First-principles data

hydroxylated α-cristobalite SiO2(101) (single silanols, 4.9 OH/nm²), Zr atom (in C7H11NZr; bonded to N and 5 C, and to 2 O of the surface) of the adsorbed product of the step O-Zr(C5H5)(NMe2)2* + H → O-Zr(C5H5)(NMe2)* + HNMe2 (earlier: ZrCp(NMe2)3 binds at O-H and loses NMe2 as HNMe2), θ = 0.61 nm⁻² / r2SCAN+rVV10 (remark: the product may have lower forms) / d(Zr–N): 2.17 angstrom / shortest Zr–C bond length: 2.40 angstrom / maximum Zr–C bond length: 2.56 angstrom / minimum Zr–O bond distance to the substrate: 2.01 angstrom / distance from Zr to the farthest surface O atom bonded to it: 2.41 angstrom / height relative to the topmost heavy atom of the surface before adsorption: 1.2 angstrom